{"compound": "reaction BCl3(g) + Si2H6(g) → BCl2SiH3(g) + SiH3Cl(g)", "method": "PBE0-D3(BJ)//ωB97X-D3(BJ)", "remark": "not checked against measurements", "heat of reaction ΔH at 298 K [kJ/mol]": 9.0}
{"compound": "gas-phase reaction BH2(OiPr) → BH + iPrOH", "method": "r2SCAN-D4//PBE0-D3(BJ)", "remark": "not checked against measurements; the program warned about an electronic state", "heat of reaction at 298 K (ΔH, negative if exothermic) [kJ/mol]": 521.9}